At the DFT (r2SCAN) level, Br6CsMgSb (P312, #149) (under 3 GPa pressure) (remark: without LO-TO splitting) shows a highest-frequency Γ mode without LO–TO splitting of 269 cm⁻¹.
At the MS1 level, rutile-type O2Ru (biaxially strained by +3% in the (110) plane, cell otherwise fixed) shows a density of electronic states g(E) within roughly 0.2 eV on either side of the Fermi level of 0.434 states/eV per atom, an E_strain of 38.17 meV/atom and a mean biaxial stress (tension positive) of 18.72 GPa.
According to TPSS, GeInN2V4 (P-6m2, #187) has a computed electronic band gap of 0.0 eV.
According to r2SCAN-L, FrPtH2 (Cmcm) has a density of electronic states g(E) within roughly 0.4 eV on either side of the Fermi level of 0.118 states/eV per atom.